According to r2SCAN meta-GGA, orthorhombic Zn₃Ir₆MoCr₂ [Cmmm, #65] has an average distance from Cr to its 12 nearest neighbors of 2.649 Å.
At the r2SCAN meta-GGA level, orthorhombic Zn₃Ir₆Mo₂Cr [Cmmm, #65] shows an average distance from Cr to its 12 nearest neighbors of 2.679 Å.